Computed values

r²SCAN with hybrid band edges predicts that a film of amorphous Hf0.6B0.4O1.8 on GaN (remark: a learned potential made the glass) has a hole barrier of 1.244 eV. r²SCAN with HSE06 band edges predicts that a crystalline Ta3Ru/amorphous Al2O3 gate stack (remark: a learned potential made the glass; doubtful) has a hole barrier of 4.401 eV.